First-principles data

* amorphous-phase AlF₃, reaction Al(NH3)2* + 3 F* → Al vacancy + AlF3(NH3)2(g) at a top Al atom (originally bonded to 5 F), 1.39 nm² supercell: HSE06-D3(BJ)//r2SCAN+rVV10 (remark: not checked against measurements; one site of one small amorphous model) desorption energy of the etch product 3.63 eV
* HfF₄(100) with a single HfF₄ unit added, reaction Hf(HCOO)3* + F* → HfF(HCOO)3(g) at the added Hf atom (originally bonded to 6 F), 1.52 nm² supercell: rev-vdW-DF2//r2SCAN+rVV10 (remark: not checked against measurements) desorption energy of the etch product 2.97 eV